DFT results

formula & case & functional & minimum Al-Cu internuclear distance [Å] & Bader charge of the Al solute [e] & solute-induced expansion normal to the boundary (relative to the clean boundary) [Å] \\
\hline
Al in the Σ = 5 (310) symmetric tilt boundary of fcc Cu, tilt axis [001] & occupying Cu lattice sites, 1.24 solutes per nm² & r²SCAN & 2.59 & 1.42 & 0.02 \\